Simulation summary

MgZnHgTe3 (space group Imm2); DFT (PBEsol); electron band mass: 0.07 m0
CaSeO4 (space group No. 63); r2SCAN meta-GGA; electron band mass: 0.59 m0
WSe2, two-dimensional crystal; PBEsol+SOC; electron band mass: 0.39 m0
AlBNAs (space group No. 187), +1% biaxial strain in the (0001) plane; PBE+D3(BJ); electron band mass: 0.26 m0
ZrSiC2 (space group No. 160), on the lattice of TiSiC2; r2SCAN meta-GGA; electron band mass: 0.48 m0
SnZnSi2O6 (space group C2/c), +2.25% biaxial strain in the (100) plane, other dimensions held; r2SCAN meta-GGA; electron band mass: 1.13 m0
KScTi2O6 (space group No. 123); revPBE; electron band mass: 0.68 m0
SnGeS2 (space group No. 1); rev-vdW-DF2 (remark: doubtful); electron band mass: 0.32 m0
TeI2 (space group No. 136); r2SCAN+D3(BJ); electron band mass: 0.56 m0
Cd7ZnSe8 (space group No. 156), +2.4% shear strain between [11-20] and [0001]; DFT (PBEsol); electron band mass: 0.06 m0
Pb3ZrTi2O9 (space group No. 99), +2.4% biaxial strain in the (100) plane; DFT (PBE); electron band mass: 1.05 m0
AlB3N4 (space group No. 44), at 3 GPa; GLLB-SC; electron band mass: 0.70 m0
Ge2CO6 (space group No. 21); r2SCAN+D3(BJ); electron band mass: 0.47 m0
Cd2ZnS3 (space group No. 5), +2% biaxial strain in the (001) plane; DFT (PBE); electron band mass: 0.14 m0
WMo3S6Se2 (space group No. 8), at 6 GPa; r2SCAN+D3(BJ) (remark: doubtful); electron band mass: 0.50 m0
InSc3Al2N6 (space group No. 156); DFT (PBEsol); electron band mass: 0.33 m0
PbZnO2 (space group No. 129), +3% biaxial strain in the (001) plane, other dimensions held; r2SCAN meta-GGA; electron band mass: 0.29 m0
Mg4IBr7 (space group Cm); r2SCAN meta-GGA; electron band mass: 0.31 m0
NbWReS6, sheet, +2.4% biaxial strain in its plane; DFT (PBE); electron band mass: 1.17 m0
Ga2AlBN4 (space group No. 8); DFT-LDA; electron band mass: 0.32 m0
GaSc3N4 (space group P-43m); DFT-LDA; electron band mass: 0.37 m0
HfGeSi2O8 (space group No. 44); DFT (PBE); electron band mass: 0.35 m0
Ca3Zr2HfO9 (space group No. 164); PW91; electron band mass: 0.59 m0
Mo4SSe5Te2 (space group No. 6), -2.25% uniaxial strain along [010], other dimensions held; PBE+D3(BJ); electron band mass: 0.52 m0
AlBN2 (space group No. 156), +1% biaxial strain in the (0001) plane; DFT (PBE) (remark: doubtful); electron band mass: 0.50 m0
MgZnSe2 (space group No. 115), +0.5% biaxial strain in the (100) plane; DFT (PBE); electron band mass: 0.14 m0
α-NaMnO2 (space group No. 12); DFT (PBEsol); electron band mass: 2.77 m0
YAlO3 (space group No. 140); DFT (PBE); electron band mass: 0.67 m0
In2AlP2As (space group Imm2); DFT (PBE); electron band mass: 0.07 m0
GaTe, two-dimensional crystal, +1.5% biaxial strain in its plane; rev-vdW-DF2 (remark: doubtful); electron band mass: 0.12 m0
BeCd4Zn3Te8 (space group No. 6), +1% biaxial strain in the (100) plane; PBE+D3(BJ); electron band mass: 0.11 m0
Sc2InAl2N5 (space group No. 71); DFT (PBEsol); electron band mass: 0.65 m0